amorphous In-Ga oxide (In:Ga = 2:1), O atom (bonded to 3 In and 1 Ga; 2.59 Å from the defect) at an O vacancy (charge 0; the missing O was bonded to 4 In; nearest metals In at 1.6 Å, In at 2.2 Å, In at 2.2 Å, In at 2.6 Å and In at 3.6 Å) / HSE06 on r2SCAN geometries (remark: such values missed their lab check; a learned potential made the glass) / quadrupole coupling C_Q of ¹⁷O: 3.02 MHz